Simulation summary

At the HSE06-D3(BJ)//r²SCAN+rVV10 level, the reaction N-H* + Hf(OiPr)4 → N-Hf(OiPr)3* + iPrOH (Hf(OiPr)4 = tetraisopropoxohafnium) at a full inhibitor layer of acetic acid (bound by AcOH + NH2* → C2H3O2* + NH3; 4.3 per nm²) on amorphous Si3N4 with surface densities of 4.3 NH2 and 4.3 NH per nm² (surface cell area 1.16 nm²) (remark: not checked against measurements; crowded by its periodic images; its edge-sharing tetrahedra may be unusually reactive; one patch of a glass that a learned potential made; the slab has a lower form) shows an activation barrier (from the adsorbed state) of 1.77 eV.
According to DD-RSH-CAM, interstitial As in BN in F-43m (remark: a lower state may be missing; the guest may have taken a host atom's site; this method missed its lab check) has a lowest stable charge of -1 e.